Calculations on NiCu₅ [No. 65] with r2SCAN meta-GGA yield a volume per atom of 11.2 Å³/atom.